Calculated properties

Within RPBE, Au2 cluster on Pt(111) (unreacted on the surface) (remark: the same calculation in r2SCAN+rVV10 missed its lab check) is found to have an energy of the heaped or upright form less the flat-lying form of 0.91 eV.

2-atom silver cluster on an unsupported MoS2 monolayer with one out of 16 upper-layer S atoms missing (unreacted on the surface) was studied in r²SCAN+rVV10 (remark: this method missed its lab check; only one of the forms has an atom in the vacancy; a much lower form may have been missed; the flat form isn't level), where its energy of the heaped or upright form less the flat-lying form equals 1.25 eV.

a 4-atom Mo cluster on α-cristobalite SiO2(101) with 4.9 Si-H per nm² (unreacted with the surface) was studied in HSE06+D3(BJ)//r²SCAN+rVV10 (remark: the same calculation in r2SCAN+rVV10 missed its lab check; rests on an intact structure that is metastable against reacting with the surface; the flat form may be barely stable, or a saddle; the heaped form may be barely stable, or a saddle; the flat form isn't level), where its energy of the heaped or upright form less the flat-lying form equals -1.02 eV.

Rh_4 on clean RuO2(110) (unreacted on the surface) was studied in r²SCAN+rVV10 (remark: this method missed its lab check; the slab's magnetism may be an artefact; its magnetic state differs between methods), where its energy of the heaped or upright form less the flat-lying form equals 0.78 eV.

W_6 on clean MgO(100) (unreacted on the surface) was studied in GGA-PBEsol (remark: the same calculation in r2SCAN+rVV10 missed its lab check; the flat form isn't level), where its energy of the heaped or upright form less the flat-lying form equals -2.39 eV.

the Sn cluster of 5 atoms on the hydroxylated α-Al2O3(0001) surface, with 15.3 bridging OH per nm² (unreacted on the surface) was studied in rev-vdW-DF2 (remark: the same calculation in r2SCAN+rVV10 missed its lab check; may include a change of the surface itself; the flat form isn't level), where its energy of the heaped or upright form less the flat-lying form equals -0.49 eV.

Within r²SCAN+rVV10, a supported cluster of 4 ruthenium atoms on bare β-Mo2N(001) (unreacted on the surface) (remark: this method missed its lab check; rests on an intact structure that is metastable against reacting with the surface; the slab's magnetism may be an artefact) is found to have an energy of the heaped or upright form less the flat-lying form of 0.65 eV.

Mn6 cluster on Cu(111) (unreacted on the surface) was studied in GGA-PBEsol (remark: the same calculation in r2SCAN+rVV10 missed its lab check), where its energy of the heaped or upright form less the flat-lying form equals 0.45 eV.